1. monoclinic ordered Zr0.25Ti0.75Si0.875Ge0.125 (space group Cm, #8), neutral Zr vacancy defect, 32-atom host supercell, chemical potentials taken from the elemental phases: HSE06 hybrid DFT (remark: doubtful: it includes the strain energy of another functional's geometry) formation energy E_f 4.02 eV
2. trigonal Hf3Zr3IrSb2 (space group P31m, #157), Mo replacing Zr, 1 out of 9: PET-OMat-S (machine-learned potential) substitutional energy 1.67 eV
3. tetragonal ordered Hg0.5Zn0.5Se0.75Te0.25 (space group P-4m2, #115), neutral H interstitial, 32-site supercell: r2SCAN meta-GGA maximum atomic displacement in the host lattice 1.028 angstrom
4. W2Al5 (space group P4/mbm), (100) surface, 4.6 Å film: MS0 workfunction 4.37 eV
5. orthorhombic Pd3Se (space group Cmcm, #63), (100) facet, 3.8 Å thick: HSE06 hybrid DFT (remark: doubtful) workfunction 4.47 eV
6. trigonal HfTi2Mn8Zn (space group P3m1, #156), W replacing Mn (next to 3 Hf, 6 Mn and 3 Ti), 12.5% W-doped: SOGGA11 density of states within about 0.4 eV of the Fermi energy 1.219 states/eV per atom
7. NaLiRu2O4 (space group Fdd2): OFR2 (remark: doubtful: it includes the strain energy of another functional's geometry) ΔE_mix vs. Pnnm LiRuO2 and Pnnm NaRuO2 3.807 meV atom⁻¹
8. LiAlSi (space group F-43m), neutral Si-on-Al antisite, 48-atom cell, from the pure elements: DFT (PBEsol) formation energy E_f 0.95 eV
9. hexagonal Zr2VFe3 (space group P6_3/mmc, #194), (10-10) facet, 13.0 Å thick: DFT (PBEsol) (remark: doubtful) workfunction 3.63 eV
10. tetragonal Zr4NbZn3 (space group P4/mmm, #123), Ta replacing Nb, 1 out of 4: r2SCAN meta-GGA substitutional energy 0.16 eV
11. monoclinic CoNi2 (space group C2/c, #15), (001) facet, 12.0 Å thick: HSE06 hybrid DFT workfunction 4.14 eV
12. monoclinic NiCu2Al2 (space group Cm, #8), (010) facet, 5.3 Å thick: HSE06 hybrid DFT calculated bandgap energy 0.00 eV
13. hexagonal NbCuSe2 (space group P6_3mc, #186), (11-20) facet, 3.5 Å thick: r2SCAN meta-GGA mean distance to the closest neighbouring atom 2.405 angstrom, slab thickness between the outermost nuclei 2.721 angstrom, smallest interatomic separation 2.351 angstrom
14. Sc2HfNiCu2Al3 (space group Cm), neutral Sc vacancy, 27-atom cell: r2SCAN meta-GGA density of states within about 0.4 eV of the Fermi energy 0.562 states/eV per atom
15. tetragonal Zr4PdAg (space group P4/mmm, #123): DFT (PBEsol) density of states within about 0.2 eV of the Fermi energy 0.507 states/eV per atom, Hill-averaged shear modulus G_H 47.84 GPa, Young's modulus (Voigt–Reuss–Hill average) 127.1 GPa, elastic stiffness coefficient c11 192.7 GPa, elastic stiffness coefficient c12 74.88 GPa, elastic stiffness coefficient c13 109.1 GPa
16. wolframite-type scandium orthoniobate, Re replacing Nb, 1 out of 4: optPBE-vdW net spin magnetisation per cell 2 μB, maximum site-projected spin moment 1.472 μB
17. cubic Hf6In2N (space group Fm-3m, #225), neutral In vacancy defect, 36-site supercell: HSE12s density of states within about 0.4 eV of the Fermi energy 0.723 states/eV per atom
18. tetragonal NdIrSi3 (space group I4mm, #107), (100) facet, 6.3 Å thick: DFT (PBEsol) workfunction 4.16 eV
19. rhombohedral Ba2AuSi (space group R3m, #160), (11-20) facet, 6.7 Å thick: r2SCAN+SOC (remark: doubtful: it includes the strain energy of another functional's geometry) E_surf 0.54 J/m2
20. Ta3W3Mo2 (space group Amm2), Sc substituting for Ta (next to 2 Mo, 2 Ta and 4 W), 1 in 12: r2SCAN meta-GGA lattice parameter along the a axis 4.535 angstrom, b-axis length 9.072 angstrom, unit-cell edge length c 6.422 angstrom, average of the 8 shortest interatomic distances from the doping site 2.809 angstrom, change in average atomic volume 0.372 %
21. trigonal CdHg3Zn2S6 (space group P3m1, #156), neutral S antisite on the Hg site (site 3 of 3), 36-site supercell: DFT (PBEsol) calculated largest energy gap near the Fermi level 0.288 eV, calculated energy gap between occupied and unoccupied states 0.288 eV
22. Ag2Zn2TeO6 (space group C2/m), (010) surface, 13.8 Å film: r2SCAN meta-GGA ionization energy 5.25 eV
23. tetragonal ordered KNaSe0.5Te0.5 (space group P4mm, #99), Ag replacing Na, 1 out of 8: DD-RSH-CAM+SOC calculated largest energy gap near the Fermi level 3.192 eV, calculated energy gap between occupied and unoccupied states 3.192 eV
24. Ba2AgAuPb12 (space group I4/mmm): r2SCAN meta-GGA crystal density 9.460 g/cm³, mean distance to the closest neighbouring atom 3.177 angstrom, lattice parameter along the a axis 7.116 angstrom, unit-cell edge length c 21.25 angstrom, average distance from Ag to its 8 nearest neighbors 3.074 angstrom, average distance from Au to its 8 nearest neighbors 3.039 angstrom
25. monoclinic Al2In4N4SbP (space group Cm, #8): MACE-MPA-0 (machine-learned potential) E_f -0.19 eV/atom
26. orthorhombic Hg3STe2 (space group Cmc2_1, #36), (010) facet, 3.8 Å thick: HSE06 hybrid DFT calculated bandgap energy 1.67 eV
27. tetragonal VCo4Al5 (space group P4/mmm, #123), (101) facet, 5.5 Å thick: DFT (PBEsol) density of states within about 0.2 eV of the Fermi energy 0.835 states/eV per atom, spin polarization around the Fermi energy -35.46 %, maximum site-projected spin moment 1.349 μB
28. monoclinic Bi3Te2Se2 (space group C2/m, #12): DFT-LDA density of states within about 0.4 eV of the Fermi energy 0.370 states/eV per atom, Hill-averaged shear modulus G_H 11.86 GPa, Young's modulus (Voigt–Reuss–Hill average) 31.97 GPa, ν_VRH 0.348
29. tetragonal BeHg3S4 (space group I-42m, #121), (100) facet, 14.0 Å thick: DFT (PBEsol) ionization energy 6.29 eV
30. tetragonal PtNi8 (space group I4/mmm, #139): HSE06 hybrid DFT (remark: doubtful: it includes the strain energy of another functional's geometry) E_f -0.13 eV/atom
31. Rb2K2BeAs2, (11-20) film, around 8 Å in thickness, indices relative to the ordered structure's axes, outermost Be exchanged for Zn: r2SCAN meta-GGA EA 2.24 eV
32. Ta5Cr (space group Cmmm), (100) surface, 9.2 Å film: DFT (PBEsol) density of states within about 0.2 eV of the Fermi energy 1.199 states/eV per atom